Calculated properties

compound & space group & functional & ΔH$_f$ [eV per atom] \\
\hline
Ag2ZnSb & P21/c & r2SCAN+rVV10 & 0.04 \\
IrMgO$_4$ & Pnc2 & r²SCAN & -1.46 \\